[r²SCAN+rVV10] RbSnAs in P6₃mc, hexagonal: closest Sn–As contact distance = 2.73 Å, closest Rb–As contact distance = 3.39 Å
[DFT-r2SCAN] KZnP in P63/mmc: E(VB) − E(VB−1) = 0.00 eV
[DFT-HSE06] La₁₀MgTi₇O₃₀ in P3, trigonal: theoretical smallest direct gap = 3.88 eV, theoretical band gap in the presence of spin-orbit coupling = 3.79 eV
[DFT-r2SCAN] Sr2AgZn2 in C2/m: average volume per atom = 28.1 Å3/atom
[DFT-HSE06] AcSnRuO₆ in P3̄1c, trigonal: theoretical band-gap energy = 2.68 eV
[DFT-r2SCAN] VMn₂Ga₅ in I4/mmm, tetragonal: closest Mn–Ga contact distance = 2.59 Å, closest V–Ga contact distance = 2.76 Å
[DFT-r2SCAN] BaMg₂(BO₃)₂ in P1̄, triclinic: conduction-band effective mass = 0.52 mₑ
[DFT-r2SCAN] Sn4P3 in R-3m: shear modulus of elasticity = 41.0 GPa, elastic modulus (E) = 98.3 GPa, Poisson ratio = 0.20, density = 5.78 g/cc, bulk modulus B = 53.1 GPa, universal elastic anisotropy index = 0.45; vs expt.: density = 5.87 g/cm³ (As3Sn4 type, X-ray diffraction)
[DFT-r2SCAN] La₁₂Ni₅Ga in Immm, orthorhombic: formation energy from the elements = -0.25 eV per atom
[DFT-r2SCAN] Sr₂Mg₆Ga₃ in P6̄2m, hexagonal: volume-normalized absorption cross section of a small nanosphere in water (400–700 nm) = 20 μm²/μm³, volume-normalized absorption cross section of a small nanosphere in water (700–1350 nm) = 5.7 μm²/μm³
[DFT-r2SCAN] Ti₂NbSi in Cmcm, orthorhombic: interband part of Im ε(ω) at a photon energy of 3 eV = 17, interband part of Im ε(ω) at a photon energy of 5 eV = 8.3
[DFT-r2SCAN] Ba₂CuPO in P2₁/m, monoclinic: avg. Bader charge (Ba) = 1.38 e, avg. Bader charge (Cu) = 0.11 e, avg. Bader charge (P) = -1.46 e, avg. Bader charge (O) = -1.40 e